SnGe3Si2N8 (C2), neutral native Sn interstitial, supercell size: 28 atoms / PBE / computed largest Eg near the Fermi energy: 0.252 eV / computed gap between the highest occupied and lowest unoccupied levels: 0.252 eV
GaAs, neutral antisite As on the Ga sublattice, supercell size: 54 atoms / PW91 (remark: doubtful) / net spin magnetisation per cell: 0.249 μ_B / largest local magnetic moment (spin contribution): 0.040 μ_B
AlBAs2 (R3m), (11-20)-oriented surface, 12.8 Å slab / LAK (remark: doubtful: it includes the strain energy of another functional's geometry) / E_surf: 0.58 J m⁻²
AuAg (Pmmn) / revPBE / computed energy gap: 0.00 eV